{"compound": "lithium chloride", "space_group": "Pnma, no. 62", "measured": "LiCl (Fm-3m): density 2.07 g/cm³ (theoretical density); LiCl (NaCl structure, Fm-3m): cohesive energy 3.42 eV per atom", "method": "r²SCAN", "calculated density [g/cm^3]": 1.65, "E_hull (compound itself excluded from the hull) [meV per atom]": 26, "cohesive energy [eV per atom]": 3.48}
{"compound": "BaBrMgSb", "space_group": "P-3m1, no. 164", "method": "r²SCAN+rVV10", "volume [Å³/atom]": 35.5}
{"compound": "BrSr2Zn2", "space_group": "P6_3/mmc, no. 194", "method": "GGA-PBEsol", "electron-phonon resistivity at 300 K [μΩ·cm]": 31.2}
{"compound": "MgF2", "space_group": "I41/amd", "measured": "MgF2 (P42/mnm): static permittivity 5.1 (ceramic, hot-pressed)", "method": "r²SCAN", "static k value": 4.4}
{"compound": "Ba5Mg30P7", "space_group": "P4/mmm, no. 123", "method": "r²SCAN", "flat-surface solar absorptance [%]": 25, "plasmonic FOM (−Re ε/Im ε) at 532 nm": 1.49, "spectral reflectance at 532 nm [%]": 70, "visible light transmittance of a film 10 nm thick [%]": 46, "difference in %R between polarizations (λ = 532 nm) [points]": 8, "intermediate principal plasma energy normalized to the largest": 1}
{"compound": "V3Ga2Al7", "space_group": "I4/mmm", "method": "r²SCAN", "root-mean-square Fermi speed ⟨v_F²⟩^(1/2) [10⁵ m/s]": 1.76}
{"compound": "Br2H12IP3", "space_group": "R-3c, no. 167", "method": "r²SCAN+rVV10", "volume [Å³/atom]": 16.6}
{"compound": "SrAlSnTaO6", "space_group": "R3m", "method": "r²SCAN+rVV10", "ΔE_f [eV per atom]": -2.90}
{"compound": "LiNO5Zr3", "space_group": "P3m1, no. 156", "method": "HSE06", "ion-clamped dielectric constant": 4.98, "lowest Γ-point optical vibrational wavenumber [cm⁻¹]": 80, "highest zone-centre phonon wavenumber with the longitudinal-optical (LO) correction [cm⁻¹]": 715}
{"compound": "Ti3Mo2Si3C", "space_group": "P63/mcm", "method": "PBEsol, at 300 K with vibrations", "atomic volume at 300 K with phonon contributions (PBEsol) [Å³/atom]": 13.42}
{"compound": "F12Hg3Sb2", "space_group": "C2, no. 5", "method": "HSE06", "calculated smallest direct band-gap energy E_g,dir [eV]": 3.04}
{"compound": "takedaite (calcium orthoborate)", "method": "r²SCAN+rVV10", "electron effective mass [m0]": 0.55}